* H adatom on Mo(321) precovered with 10.8 O atoms per nm², supercell area of 1.11 nm²: rev-vdW-DF2 shortest bond from adsorbate H to surface Mo 1.84 Å